indium zinc oxide (amorphous, 1 In per 2 Zn), Zn atom (bonded to 3 O; to 4 O without the defect; 1.66 Å from the defect) at an O vacancy with one H 2.6 Å away (charge -1; as H on metal; the missing O was bonded to 2 In and 1 Zn; the metals nearest to the vacant site are Zn at 1.7 Å, In at 1.7 Å, In at 1.9 Å, In at 3.2 Å and Zn at 3.7 Å) by r²SCAN (remark: not checked against measurements; a learned potential made the glass; metals trap two of the electrons, and in HSE06 such forms are almost never as stable as charge +1; without the cell's charged background, about 0.2 eV higher per unit of positive charge; with the core hole its sign may differ) -> Zn 1s binding energy shift in the initial-state approximation, relative to the Zn mean in the pristine film 0.81 eV, Zn 1s binding energy shift without final-state effects, relative to the same atom in the absence of the defect 1.25 eV
amorphous In-Ga-Zn-O (In:Ga:Zn = 2:1:3), Zn atom (bonded to 4 O; to 5 O without the defect; 3.29 Å from the defect) at an O vacancy (charge +2; the missing O was bonded to 1 In and 3 Zn; nearest metals Zn at 1.9 Å, Zn at 2.1 Å, In at 2.5 Å, Zn at 2.6 Å and Zn at 3.1 Å) by r²SCAN (remark: not checked against measurements; a learned potential made the glass; without the cell's charged background, about 0.2 eV higher per unit of positive charge; with the core hole its sign may differ) -> Zn 1s binding energy shift in the initial-state approximation, relative to the Zn mean in the pristine film -0.20 eV, Zn 1s binding energy shift without final-state effects, relative to the same atom in the absence of the defect 0.05 eV
gallium zinc oxide (amorphous, 5 Ga per 1 Zn), Zn atom (bonded to 4 O; 3.32 Å from the defect) at an O vacancy holding two H (charge +2; as one H on metal and a hydroxyl; the missing O was bonded to 2 Ga and 1 Zn; nearest metals Ga at 1.8 Å, Ga at 2.1 Å, Zn at 2.5 Å, Ga at 2.9 Å and Ga at 3.1 Å) by r²SCAN (remark: not checked against measurements; a learned potential made the glass; without the cell's charged background, about 0.2 eV higher per unit of positive charge; with the core hole its sign may differ) -> Zn 1s binding energy shift in the initial-state approximation, relative to the Zn mean in the pristine film 0.32 eV, Zn 1s binding energy shift without final-state effects, relative to the same atom in the absence of the defect 0.17 eV
gallium zinc oxide (amorphous, 1 Ga per 1 Zn), Zn atom (bonded to 3 O and 1 H; to 3 O without the defect; 1.70 Å from the defect) at an O vacancy with one H 2.8 Å away (charge -1; as H on metal; the missing O was bonded to 2 Ga and 1 Zn; the metals nearest to the vacant site are Ga at 1.5 Å, Zn at 1.9 Å, Ga at 2.1 Å, Zn at 3.3 Å and Ga at 3.4 Å) by r²SCAN (remark: not checked against measurements; a learned potential made the glass; metals trap two of the electrons; without the cell's charged background, about 0.2 eV higher per unit of positive charge; with the core hole its sign may differ) -> Zn 1s binding energy shift in the initial-state approximation, relative to the Zn mean in the pristine film 0.44 eV, Zn 1s binding energy shift without final-state effects, relative to the same atom in the absence of the defect -0.27 eV
amorphous In-Ga-Zn oxide (In:Ga:Zn = 1:2:1), Zn atom (bonded to 3 O; to 4 O without the defect; 1.91 Å from the defect) at an O vacancy (charge 0; the missing O was bonded to 1 In, 1 Ga and 1 Zn; nearest metals Ga at 1.7 Å, In at 1.8 Å, Zn at 1.9 Å, Ga at 3.7 Å and In at 4.0 Å) by r²SCAN (remark: not checked against measurements; a learned potential made the glass; with the core hole its sign may differ) -> Zn 1s binding energy shift in the initial-state approximation, relative to the Zn mean in the pristine film 0.58 eV, Zn 1s binding energy shift without final-state effects, relative to the same atom in the absence of the defect 0.91 eV
amorphous In-Ga-Zn oxide (In:Ga:Zn = 2:3:1), Zn atom (bonded to 4 O; to 5 O without the defect; 3.64 Å from the defect) at interstitial H (charge -1; as a hydroxyl; nearest metals In at 2.6 Å, Ga at 2.6 Å, In at 2.7 Å, Ga at 2.8 Å and In at 2.8 Å) by r²SCAN (remark: not checked against measurements; a learned potential made the glass; metals trap two of the electrons, and in HSE06 such forms are almost never as stable as charge +1; includes a lasting rearrangement of the glass; without the cell's charged background, about 0.2 eV higher per unit of positive charge; with the core hole its sign may differ) -> Zn 1s binding energy shift in the initial-state approximation, relative to the Zn mean in the pristine film -0.05 eV, Zn 1s binding energy shift without final-state effects, relative to the same atom in the absence of the defect -0.23 eV
low-density a-InGaZnO4 (ρ = 5.24 g/cm³), Zn atom (bonded to 5 O; 3.69 Å from the defect) at an O vacancy holding one H (charge -1; as H on metal; the missing O was bonded to 2 In and 1 Zn; nearest metals In at 1.5 Å, In at 1.8 Å, Zn at 2.1 Å, Ga at 3.3 Å and Zn at 3.5 Å) by r²SCAN (remark: not checked against measurements; a learned potential made the glass; it may ionize in a larger cell; metals trap two of the electrons, and in HSE06 such forms are almost never as stable as charge +1; without the cell's charged background, about 0.2 eV higher per unit of positive charge; with the core hole its sign may differ) -> Zn 1s binding energy shift in the initial-state approximation, relative to the Zn mean in the pristine film 0.14 eV, Zn 1s binding energy shift without final-state effects, relative to the same atom in the absence of the defect 0.01 eV
indium zinc oxide (amorphous, 1 In per 3 Zn), Zn atom (with a share of the trapped electrons; neighbours O at 2.01, 2.05, 2.06 and 2.29 Å; nearest metal Zn at 2.63 Å; 1.67 Å from the defect) at an O vacancy with one H 2.5 Å away (charge -1; as H on metal; the missing O was bonded to 1 In and 3 Zn; the metals nearest to the vacant site are Zn at 1.5 Å, Zn at 1.7 Å, In at 2.1 Å, Zn at 2.1 Å and Zn at 3.1 Å) by r²SCAN (remark: not checked against measurements; a learned potential made the glass; it may ionize in a larger cell; metals trap two of the electrons, and in HSE06 such forms are almost never as stable as charge +1; without the cell's charged background, about 0.2 eV higher per unit of positive charge; with the core hole its sign may differ) -> Zn 1s binding energy shift in the initial-state approximation, relative to the Zn mean in the pristine film 0.71 eV, Zn 1s binding energy shift without final-state effects, relative to the same atom in the absence of the defect 1.13 eV